{"compound": "aqueous [WF6(H2O)]", "system": "capped trigonal prismatic, singlet", "method": "B3LYP-D4/C-PCM with 12 explicit outer waters", "remark": "a species often fell apart among outer waters", "mean bond length ⟨W–F⟩ [Å]": 1.896, "d_avg(W–OH₂) [Å]": 2.070, "number of hydrogen bonds donated to outer-sphere water molecules": 2, "number of solute–outer water hydrogen bonds with the solute as acceptor": 1}